First-principles data

compound	space group	case	method	remark	result
ZrC	Fm-3m	Rh migration by the vacancy mechanism, on C's site, paired with a vacancy of C	r²SCAN	-	net Bader charge of the Rh atom in the transition state -1.08 e; Rh magnetic moment at the saddle point 0 μB; relaxation volume ΔV_rel at the transition state 20.9 Å^3; minimum Rh-C distance at the transition state 2.06 Å; minimum Rh-Zr distance at the transition state 2.51 Å
chlorine loss from adsorbed SiH₂Cl₂ (SiH₂Cl₂* → SiH₂Cl* + Cl*) on the Si-terminated C54-TiSi₂(111) slab carrying 4.4 preadsorbed CH₃CH(CH₃)O/nm²	-	1.36 nm² cell	r2SCAN+rVV10//rev-vdW-DF2	the same calculation in rev-vdW-DF2 missed its lab check on clean surfaces' barriers; the surface itself rearranges; the layer rearranges into a lower form than its reference; an adsorbed state may be short-lived; the layer has a lower arrangement that the search missed; counts from the reactant's rearranged layer; the top may be too high, as its layer is in a higher form than the reactant's; the search may have missed a lower arrangement of the layer; getting through the layer probably has a higher barrier	activation energy from the adsorbed reactant 1.28 eV
amorphous oxide with a metal composition of In:Ga:Zn = 1:1:2	-	O atom (of those within 4 Å) whose 1s level changes most at an O vacancy holding one H (charge -1; with two electrons trapped on metals)	r2SCAN ΔSCF	not checked against measurements; a learned potential made the glass; without the cell's charged background, about 0.2 eV higher per unit of positive charge; most sites may ionize in a larger cell; some sites include a lasting rearrangement of the glass; most sites are probably less stable than at charge +1	mean O 1s core-level binding-energy shift over 29 sites (relative to the O mean in the defect-free film) -0.30 eV; lowest of 29 site-resolved oxygen 1s binding-energy shifts, with the oxygen mean in the defect-free film taken as zero -1.36 eV; O 1s chemical shift with respect to the average O 1s binding energy in the defect-free film, highest of 29 sites 0.91 eV; chemical shift of the O 1s binding energy with respect to its average in the defect-free film, averaged over the 3 O atoms bound to 1 Ga and 2 Zn 0.14 eV; chemical shift of the O 1s binding energy with respect to its average in the defect-free film, averaged over the 3 O atoms bound to 1 Ga and 3 Zn 0.50 eV; O 1s BE shift vs. the defect-free film's O mean (average of the 3 sites with 1 In, 1 Ga, and 2 Zn nearest neighbors) 0.14 eV
amorphous ternary oxide containing gallium and zinc in a mole ratio of 1 to 2	-	Zn atom (bonded to 4 O; 2.83 Å from the defect) at interstitial H (charge -1; as a hydroxyl; nearest metals Zn at 2.5 Å, Ga at 2.5 Å, Zn at 2.6 Å, Ga at 2.7 Å and Zn at 2.8 Å)	LAK on r2SCAN geometries	such values missed their lab check; a learned potential made the glass; it may ionize in a larger cell; metals trap two of the electrons, and in HSE06 such forms are almost never as stable as charge +1	electric quadrupole interaction constant C_Q(⁶⁷Zn) 21.6 MHz
gallium monoarsenide	-	Si dopant on an As site adjacent to a Te dopant on an As site, charge 0	r²SCAN	-	Bader charge of one Ga atom 1.5 Å from the defect center 0.45 e; avg. Bader charge (2 Ga sites, 3.1 Å from defect center) 0.50 e; avg. Bader charge (2 Ga sites, 3.3 Å from defect center) 0.65 e; Bader charge of one Ga atom 4.2 Å from the defect center 0.50 e; avg. Bader charge (2 As sites, 4.5 Å from defect center) -0.67 e; Bader charge of one Ga atom 4.5 Å from the defect center 0.65 e
gas-phase Pt(CH₃)₂(cod) + GeH₄ oxidative addition yielding PtH(GeH₃)(CH₃)₂(cod)	-	cod: 1,5-cyclooctadiene	r2SCAN-D4//ωB97X-D3(BJ)	the same calculation in ωB97M-V missed its lab check on transition metals' reaction enthalpies; the path may end in a higher isomer of the product	298 K reaction enthalpy 15.3 kJ/mol
Ge_i in amorphous TaB₂	-	relaxed from the largest voids, mean over sites	PBEsol on r2SCAN geometries	not checked against measurements; a learned potential made the glass	solution energy with respect to elemental bulk Ge 1.49 eV
amorphous oxide with a metal composition of In:Ga:Zn = 1:3:6	-	Ga atom (bonded to 4 O; 3.50 Å from the defect) at interstitial H (charge -1; as H on metal; nearest metals Zn at 1.6 Å, Zn at 1.9 Å, Zn at 2.7 Å, Ga at 2.9 Å and Zn at 3.3 Å)	LAK on r2SCAN geometries	such values missed their lab check; a learned potential made the glass; usually not the lowest form at this charge; includes a lasting rearrangement of the glass	C_Q(⁷¹Ga) 16.9 MHz
fluorinated (1̄11) facet of m-ZrO₂ carrying 18.0 F per square nanometre	-	reaction Zr(hfac)* + 3 F* → Zr vacancy + ZrF3(hfac)(g) at a top Zr atom (originally bonded to 6 F; already out on the surface, 6.4 Å from its lattice site), in a rebuilt form of the surface, 1.33 nm² cell	RPBE//r2SCAN+rVV10	not checked against measurements; the surface has many rebuilt forms, and lower ones may exist; the surface is metastable, as it has a lower form	etch product desorption energy -0.09 eV
aqueous conversion of [Sc(C6H5O7)(OH)(H2O)3]⁻ (distorted capped trigonal prismatic, singlet, ligand bound by 1 alcohol OH and 2 carboxyl O, protonated at coordinated alcohol O) to [Sc(C6H5O7)(OH)(H2O)2]⁻ (octahedral, singlet, ligand bound by 1 alcohol OH and 2 carboxyl O, protonated at coordinated alcohol O)	-	balanced by liquid water; ligand, in any protonation state: citrate	ωB97M-V/SMD//B3LYP-D4 with no outer waters	not checked against measurements	standard Gibbs energy change at 25 °C -11.6 kJ/mol
InAl₃As₄	P4̄3m	Ti dopant on an Al site, an ordered alloy, with the pure elements as reservoirs	rev-vdW-DF2 with HSE06 band edges	not checked against measurements	defect formation enthalpy with the Fermi energy at midgap 1.00 eV; defect charge state q (EF at midgap) 0.00 e
ZrO₂:Er (Pca2₁, 6.25% cation-site substitution, 1.56% of O sites vacant for charge balance)	-	(001) film at +2% biaxial strain, one quasi-random Zr30Er2O63 cell, uniform polarization reversal with the polar and spacer layers swapping roles	LDA	not checked against measurements	relative energy of the reversed state (initial state = 0, dopants not redistributed) 10.5 meV per formula unit; half the switched polarization along c 45.4 μC cm⁻²
fluorinated (1̄11) facet of m-HfO₂ carrying 18.3 F per nm²	-	one impact of a neutral 25 eV Kr atom, incident along the normal, on a line that passes 1.14 Å from F 1.0 Å above the top and 1.30 Å from Hf 0.5 Å below the top, slab at 0 K, depths below the host's highest atom, negative above it	r2SCAN molecular dynamics	the total energy wasn't well conserved; one trajectory, not a mean	projectile kinetic energy Ek at time 55.2 fs 4.83 eV; projectile kinetic energy Ek at time 74.2 fs 3.00 eV; projectile kinetic energy Ek at time 134.2 fs 2.45 eV; projectile kinetic energy Ek at time 181.8 fs 3.19 eV; projectile kinetic energy Ek at time 205.8 fs 3.31 eV; projectile kinetic energy Ek at time 253.8 fs 3.42 eV
hydroxylated α-Al2O3(0001), with 15.3 bridging OH per nm²	-	band of the O-H stretch of OH bonded to two Al (the lower in wavenumber of 2 such; one mode per cell) at the reacting site before the step O-H* + RuCp2 → O-Ru(C5H5)* + CpH, 1.4 nm² cell	PBEsol	-	average bond length for the stretching mode 0.973 Å
layered hexagonal (held flat) ZnO with Ca on 25% of the cation sites	-	clamped to the wurtzite phase's (0001) plane at +2% biaxial strain, one quasi-random Zn36Ca12O48 cell	HSE06 on r2SCAN+rVV10 geometries	not checked against measurements	highest occupied level with respect to that of the wurtzite film, using the anions for alignment 0.02 eV; anion-aligned CBM shift from the wurtzite film 0.28 eV
amorphous In-Ga oxide (In:Ga = 2:1)	-	In atom (bonded to 5 O at 2.06 to 2.17 Å), defect-free, quenched sample 6	r2SCAN with semicore states	such values missed their lab check, which had only other elements; a learned potential made the glass	C_Q(¹¹⁵In) -287 MHz
sublimation Zn2(C7H21N2SSi2)2(Me)2(s) → Zn2(C7H21N2SSi2)2(Me)2(g) (C7H21N2SSi2 has SMILES C[S+]([N-][Si](C)(C)C)[N-][Si](C)(C)C)	-	molecular crystal, space group P21/c, 4 formula units per primitive cell	rev-vdW-DF2	this method missed its lab check on differences between like compounds; this functional's sublimation energies depend on the pseudopotentials	vibrationless sublimation energy Δ_subE at 0 K 138.6 kJ/mol; enthalpy of sublimation at 298 K, estimated as the static sublimation energy minus 2RT 133.7 kJ/mol; crystal dissociation energy into unrelaxed monomers 145.4 kJ/mol; molecular relaxation energy (gas-phase minimum minus isolated molecule at its crystal geometry) -6.8 kJ/mol
zinc-blende GaP	F-43m	Nb on Ga's site	HSE06	-	nearest-neighbor Nb-P distance (charge state +1) 2.41 Å; Nb displacement from the ideal lattice site, charge state +1 0.11 Å; nearest-neighbor Nb-P distance (charge state 0) 2.42 Å; Nb displacement from the ideal lattice site, charge state 0 0.07 Å; nearest-neighbor Nb-P distance (charge state -1) 2.42 Å; Nb displacement from the ideal lattice site, charge state -1 0.11 Å
zinc blende cadmium(II) sulfide	F4̄3m	Se dopant on a S site	DD-RSH-CAM	-	nearest-neighbor Se-S distance (charge state +2) 2.25 Å; Se displacement from the ideal lattice site, charge state +2 0.93 Å
amorphous oxide with a metal composition of In:Ga:Zn = 5:1:3	-	In atom (bonded to 6 O at 2.03 to 2.47 Å), defect-free, quenched sample 6	LAK on r2SCAN geometries	such values missed their lab check, which had only other elements; a learned potential made the glass	C_Q(¹¹⁵In) -269 MHz
4H-SiC	P63mc	F on C's site next to Ti on Si's site, 4H polytype, charge 0, C1 but nearly Cs symmetry, atom: the defect's F, with 1 Si and 1 Ti as neighbours	r²SCAN	-	valence angle ∠(Si–F–Ti) 145 deg
Si(100)-(2×1):H with one H per dimer atom	-	etch step I2(g) → I (held as an anion, near the surface but with no covalent bond to it) + I (on a further Si), with the surface's Si-Si parted, and Si-H formed (the first reaction of I2 near the Si-Si back bond of (*Si)SiI3; once the site has reacted with 2 HI), 1.18 nm² cell	RPBE//r2SCAN+rVV10	r2SCAN+rVV10 missed its lab check on barriers; another bond may react more easily; the saddle covers only part of the step	activation barrier relative to the adsorbed reactants 1.06 eV; TS energy relative to isolated reactants 1.12 eV; reverse activation barrier -0.16 eV; effective activation energy Ea,eff (greatest rise from any state to any later state) 1.29 eV
Cr at the coincidence interface of Cu(111) with Si-terminated 3C-SiC(111)	-	one solute atom per 0.72 nm², matched at 13:9 surface cells, rotated by 13.9°, SiC strained by -1.4% and -1.4%	r²SCAN	this method missed its lab check; an idealized interface, with no sites tried inside the SiC; the conductor would break within itself first	solute-induced change in the work of separation per solute atom in the Rice-Wang model, solute on the Cu side after fracture (negative = embrittling) 0.41 eV; solute-induced change in work of separation, with the solute on the Cu side after fracture 0.09 J m⁻²
TiN(111), with a full layer of F in the places of the next N	-	recoil ejection of N from the surface, kick along the outward normal to the N atom, which has 6 N-Ti bonds to the surface and lies 2.45 Å below the highest atom, 0.93 nm² cell at 0 K, one trajectory after a recoil of 17.59 eV	r2SCAN molecular dynamics	-	net upward shift of the nitrogen atom 3.53 fs into the trajectory 0.54 Å; net upward shift of the nitrogen atom 7.41 fs into the trajectory 1.07 Å; net upward shift of the nitrogen atom 11.01 fs into the trajectory 1.52 Å; net upward shift of the nitrogen atom 15.86 fs into the trajectory 2.05 Å; net upward shift of the nitrogen atom 21.78 fs into the trajectory 2.58 Å; net upward shift of the nitrogen atom 27.89 fs into the trajectory 3.02 Å
bare W(110)	-	surface W atom (bonded to 10 W, and to F and S of the adsorbate; 0.1 Å above the adsorbate-free surface's top heavy atom) beside reacted SF4 (split into S (on W) and 4 × F (on W)), coverage 0.88 per nm²	r2SCAN+rVV10	other products may be lower	shortest W–W bond 2.67 Å; largest bonded W–W distance 3.33 Å; d(W–F_ads) 2.19 Å; d(W–S_ads) 2.90 Å
beta-Si₃N₄ (0001) (clean surface)	-	Ti atom (bonded to 4 N, and to N of the surface) of intact adsorbed Ti(NMe2)4, coverage 0.67 per nm²	HSE06 ΔSCF on r2SCAN+rVV10 geometries	its lab check passed, but had no case like this; the surface is metastable, as it has a lower form; its calibration, in a metal, may not carry over; at best metastable, as a reacted form is lower; less sure, as electrons probably drifted into a level that the hole pulls down; less sure for a transition metal in a compound	Ti 2p3/2 BE (vs. E_vac of the adsorbate-free surface, one-point calibration to experiment) 462.87 eV
FeI(CO)₂⁺ + CO + 2e⁻ channel in electron ionization of gas-phase FeI(CO)₃	-	-	CCSD(T)//ωB97X-D3(BJ)	not checked against measurements; a large triples correction; a ground state's spin is unsure	Eth (thermochemical, 0 K) 8.81 eV
baddeleyite (zirconium oxide)	-	Cl dopant on an O site adjacent to a La dopant on a Zr site, charge -1, spin 1/2, on the O site with 3 Zr at a mean 2.09 Å, about C1 symmetry, nucleus: Zr with 7 O at 2.06 to 2.30 Å, 3.09 Å from the atom with the most spin	HSE06	not checked against measurements	⁹¹Zr quadrupole coupling constant CQ 12.4 MHz; EFG asymmetry (Vxx − Vyy)/Vzz 0.81
Si₃H₈(ad) → SiH₃SiH₂SiH₂(ad) + H(ad) on Ni/Si-terminated NiSi(111) precovered with CH₂CHCH₂ at 1.7 × 10¹⁴ cm⁻²	-	1.16 nm² cell	harmonic transition-state theory on RPBE//rev-vdW-DF2	the saddle has no imaginary mode on a rigid slab; the saddle is mainly another motion than the bond's breaking	common logarithm of the rate constant of the back reaction in s⁻¹ per site, at 300 °C and unit coverages 1.4
(101)-oriented alpha-cristobalite SiO₂ with 4.9 Q3 Si-OH surface sites per nm²	-	band of the O-H stretch of weakly hydrogen-bonded OH bonded to Si (one mode per cell) at the reacting site after the step O-H* + Ru(EtCp)(dmpd) → O-Ru(dmpd)* + EtCpH (dmpd = 2,4-dimethylpentadienyl), 1.6 nm² cell	rev-vdW-DF2	not checked against measurements; the product may have lower forms	infrared intensity I⊥ (per cell, field perpendicular to the surface plane) 230 km/mol
the reaction Ru(acac)2(CO)2* + H* → Ru(acac)(CO)2* + Hacac* on Ru(10-15)	-	Hacac: acetylacetone (enol), acac: acetylacetonate	harmonic transition-state theory on RPBE//rev-vdW-DF2	a lower path, on which other bonds change too, may exist; the barrier may be far too high, as the path may not begin at the reactant's lowest pose; only an estimate, as no saddle converged	log10 of the forward rate coefficient in s⁻¹ per surface site at 200 °C, for unit coverages of the reactants 2.8; log10 of the forward rate coefficient in s⁻¹ per surface site at 300 °C, for unit coverages of the reactants 4.9; log10 of the forward rate coefficient in s⁻¹ per surface site at 400 °C, for unit coverages of the reactants 6.4
gaseous GaEt	-	name: ethylgallium	binary-encounter-Bethe (BEB) theory on G0W0 levels//ωB97X-D3(BJ)	not checked against measurements	total electron impact ionisation cross-section at 50 eV 9.73 Å²; total electron impact ionisation cross-section at 70 eV 10.0 Å²; total electron impact ionisation cross-section at 100 eV 9.61 Å²; total electron impact ionisation cross-section at 200 eV 7.63 Å²; total electron impact ionisation cross-section at 500 eV 4.63 Å²; total electron impact ionisation cross-section at 1000 eV 2.89 Å²